Formula	Space group	Case	Functional	Result
Sc6InN7	R-3m	+1.5% uniaxial strain along [11-20]	DFT-LDA	theoretical minimum direct energy gap 1.076 eV
MnCoPd3Ni3	P-4m2	+0.5% biaxial strain in the (001) plane	DFT (PBE)	density of states N(E) averaged over approximately EF ± 0.2 eV 1.027 states/eV per atom; spin polarisation near the Fermi level -71.53 %; maximum site-projected spin moment 3.633 μB